Calculated properties

CaCdBr$_{2}$ [R-3m] was studied in WC, where its mean electron effective mass equals 0.53 electron masses.
BeMg$_{3}$Te$_{4}$ [Cm] was studied in PBEsol, where its formation energy equals -0.67 eV per atom.
Within r2SCAN, Sc$_{2}$SnSb [R-3m] is found to have a density of states within about 0.2 eV of the Fermi level of 0.423 states/eV per atom and a mean Fermi velocity of 5.641 10⁵ m/s.
Pb$_{4}$SiGe$_{5}$ [Cm] was studied in HSE06, where its volume equals 29.0 Å³ per atom.
Ca$_{2}$LaNbO$_{6}$ [R3] (biaxially strained by +2% in the (0001) plane) was studied in r2SCAN+rVV10, where its volume equals 14.5 Å³ per atom.
Within r2SCAN, Fr$_{2}$Rb$_{4}$IBr$_{5}$ [C2/m] is found to have a mean distance from Br to its 6 nearest neighbours of 3.587 Å and a mean distance from I to its 6 nearest neighbours of 3.638 Å.
Rb$_{3}$AsO$_{4}$ [P6$_{3}$] was studied in PBEsol, where its shear modulus (Hill average) equals 3.56 GPa, its Young's modulus (Hill average) equals 9.48 GPa, its elastic constant C11 equals 11.10 GPa, its elastic constant C12 equals 7.24 GPa and its elastic constant C13 equals 8.84 GPa.
Within HSE06, Ga$_{2}$Sc$_{2}$AlN$_{5}$ [R3m] is found to have a volume of 9.9 Å³ per atom.
Within PBEsol, TiVMoRu [F-43m] (at the lattice parameters of TiVMoCo) is found to have an electron-phonon coupling constant λ of 0.379 and an electrons' mean free path at 300 K of 7.936 nm.
Within PBEsol+SOC, KSmSe$_{2}$ [R-3m] (external pressure of 1 GPa) is found to have a net magnetic moment of 1.24 μB per atom.
1T-VSe$_{2}$ [P-3m1] (applied [1-100]–[11-20] shear of +1.5%) was studied in LDA (VWN), where its net magnetic moment equals 0.00 μB per atom.
ScHfAl$_{4}$ [F-43m] was studied in LDA, where its density of states within about 0.2 eV of the Fermi level equals 0.355 states/eV per atom.
Cd$_{2}$Zn$_{4}$S$_{5}$Se [R3m] was studied in r2SCAN, where its calculated band gap equals 1.79 eV.
Within N12-SX, Hg5S4Se [Cm] is found to have a calculated smallest direct gap of 0.193 eV.
Within r2SCAN, RhCu$_{2}$Al [P4/mmm] is found to have a resistivity from phonons at 300 K (in the basal plane) of 8.309 μΩ cm, a resistivity from phonons at 300 K (along c) of 21.41 μΩ cm, an electron-phonon coupling constant λ of 0.293 and an electrons' mean free path at 300 K of 14.95 nm.
YBaCuFeO$_{5}$ [P4mm] (+1% uniaxial deformation along [001]) was studied in r2SCAN (remark: not the ground state), where its lowest optical phonon at the zone centre (negative if imaginary) equals 88.96 cm⁻¹.